Computed values

compound  space group  case  observed  method  remark  result
SnGeO4  Cmmm  -  -  DFT-r2SCAN  -  theoretical band gap 1.8 eV
Pd4Bi3Sb  P-6m2, #187  -  -  DFT-r2SCAN  -  density of states within about 0.2 eV of the Fermi level 0.461 states/eV per atom
InGaSSe  -  freestanding sheet  -  DFT-PBE  -  theoretical band gap 1.3 eV
spinel Sn3N4  Fd-3m  -  band gap 1.55 eV (γ, spinel)  DFT (LDA)  doubtful  theoretical smallest direct gap 0.806 eV
ZrTiSe4  P2/m  +0.5% biaxial strain in the (100) plane  -  PBE+D3(BJ)  -  density of states within about 0.2 eV of the Fermi level 0.207 states/eV per atom; energy relative to the unstrained cell 0.355 meV/atom; mean in-plane stress, positive in tension 0.630 GPa
VPt2Si3  Pmc2_1, #26  (001) biaxial strain, ε = +1%  -  MACE-MPA-0 (machine-learned potential)  -  energy relative to the unstrained cell 2.681 meV/atom; mean in-plane stress, positive in tension 2.905 GPa
MnS2  Pnnm  -  MnS2 (Pa-3): formation enthalpy -53.5 kcal/mol (298 K)  PET-OMat-S (machine-learned potential)  not the ground state; doubtful: it includes the strain energy of another functional's geometry  energy of formation -0.5 eV/atom
CaOsS3  Pm-3m, #221  -  -  DFT-PBEsol  -  density of states within about 0.2 eV of the Fermi level 1.053 states/eV per atom; spin polarisation near the Fermi level 16.76 %; largest spin moment on one atom 1.010 μB